{"formula": "tetragonal Np2Pd2In", "sg": "P4/mbm", "xc": "PBEsol", "remark": "not the ground state", "N(E) within ~0.4 eV of EF [states/eV per atom]": 2.908, "spin polarization near EF [%]": 78.24, "highest spin moment of any atom [μ_B]": 3.420}
{"formula": "tetragonal BaAg2InSe4", "sg": "I-42m", "case": "neutral indium vacancy, 32-atom cell", "xc": "mBEEF", "N(E) within ~0.4 eV of EF [states/eV per atom]": 0.345}
{"formula": "orthorhombic CaMg5Cu2", "sg": "Immm", "xc": "LDA", "N(E) within ~0.4 eV of EF [states/eV per atom]": 0.458}
{"formula": "trigonal Co4Ni2Cu", "sg": "P3m1", "xc": "LDA", "N(E) within ~0.4 eV of EF [states/eV per atom]": 1.127, "spin polarization near EF [%]": -44.18, "highest spin moment of any atom [μ_B]": 1.572}
{"formula": "tetragonal Ca2TiPt3Si4", "sg": "P-4m2", "xc": "TM", "N(E) within ~0.4 eV of EF [states/eV per atom]": 0.472}
{"formula": "tetragonal Mg6In2N", "sg": "P4/mmm", "case": "substitutional tin on the indium site, 1 in 8", "xc": "r²SCAN+D3(BJ)", "N(E) within ~0.4 eV of EF [states/eV per atom]": 0.292}
{"formula": "hexagonal CaPd4Al6", "sg": "P-6m2", "case": "neutral antisite palladium on the aluminum sublattice (12-fold site), 33-atom cell", "xc": "HSE06", "N(E) within ~0.4 eV of EF [states/eV per atom]": 0.317}
{"formula": "L12 FePd3", "observed": "ordered moment 3 μB (for Fe, atomically ordered, neutron diffraction)", "xc": "r2SCAN", "N(E) within ~0.4 eV of EF [states/eV per atom]": 0.704, "spin polarization near EF [%]": -47.49, "highest spin moment of any atom [μ_B]": 3.586}
{"formula": "tetragonal Zr2Rh12AlGa", "sg": "I4/mmm", "xc": "PBEsol", "N(E) within ~0.4 eV of EF [states/eV per atom]": 0.871, "formation energy referenced to the P4/mmm phases of ZrRh6Ga and ZrRh6Al [meV per atom]": -1.102}
{"formula": "monoclinic Ti6PtNiSi8", "sg": "Pm", "xc": "HSE06", "N(E) within ~0.4 eV of EF [states/eV per atom]": 0.433}
{"formula": "tetragonal Y2SiSe", "sg": "P4/mmm", "case": "neutral interstitial boron, 32-atom cell", "xc": "HISS", "N(E) within ~0.4 eV of EF [states/eV per atom]": 0.183}
{"formula": "tetragonal SrTiIr", "sg": "P4/nmm", "case": "substitutional molybdenum on the titanium site, 1 in 8", "xc": "OFR2", "N(E) within ~0.4 eV of EF [states/eV per atom]": 0.906}
{"formula": "monoclinic Ti6O7", "sg": "C2/m", "xc": "PBEsol", "N(E) within ~0.4 eV of EF [states/eV per atom]": 0.375}
{"formula": "Cu2AlS3", "sg": "Cc", "case": "Pb substituting for Al, 1 in 6", "xc": "PBEsol", "N(E) within ~0.4 eV of EF [states/eV per atom]": 0.459}
{"formula": "Heusler ScAg2In", "case": "neutral antisite indium on the silver sublattice, 64-atom cell", "xc": "PBEsol", "remark": "doubtful", "N(E) within ~0.4 eV of EF [states/eV per atom]": 0.412}
{"formula": "rhombohedral Zr2GaC", "sg": "R-3m", "xc": "mBEEF", "N(E) within ~0.4 eV of EF [states/eV per atom]": 0.340}
{"formula": "MoPd5Cu2", "sg": "Fmmm", "xc": "HSE06", "N(E) within ~0.4 eV of EF [states/eV per atom]": 0.497}
{"formula": "tetragonal Fe6CoPt2Ni", "sg": "P4mm", "case": "substitutional copper on the iron site (next to 4 Fe and 8 Pt), 8.33% Cu", "xc": "PBEsol", "N(E) within ~0.4 eV of EF [states/eV per atom]": 0.895, "spin polarization near EF [%]": -37.15, "total spin magnetic moment of the cell [μ_B]": 35.7, "highest spin moment of any atom [μ_B]": 3.155}
{"formula": "orthorhombic VCr3Rh20", "sg": "Fmm2", "xc": "r²SCAN+rVV10", "N(E) within ~0.4 eV of EF [states/eV per atom]": 1.103, "formation energy referenced to the P-62m phases of CrRh5 and VRh5 [meV per atom]": -1.551}
{"formula": "Ca5Ag2Cd", "sg": "Fmmm", "xc": "r²SCAN+SOC", "N(E) within ~0.4 eV of EF [states/eV per atom]": 0.663}
{"formula": "rhombohedral Pt3Se4", "sg": "R-3m", "case": "neutral interstitial carbon, 28-atom cell", "xc": "r²SCAN+rVV10", "N(E) within ~0.4 eV of EF [states/eV per atom]": 0.336}
{"formula": "orthorhombic Ti3Mo13", "sg": "Amm2", "case": "neutral antisite molybdenum on the titanium sublattice (next to 11 Mo and 3 Ti), 32-atom cell", "xc": "HSE06", "N(E) within ~0.4 eV of EF [states/eV per atom]": 0.487}
{"formula": "hexagonal LaZrNi8B2", "sg": "P6/mmm", "case": "substitutional copper on the nickel site (12-fold site), 1 in 24", "xc": "HSE06", "N(E) within ~0.4 eV of EF [states/eV per atom]": 0.409}
{"formula": "hexagonal Ti10Al3Sb3", "sg": "P-62m", "case": "neutral antimony vacancy, 32-atom cell", "xc": "v2-sregTM", "N(E) within ~0.4 eV of EF [states/eV per atom]": 0.996}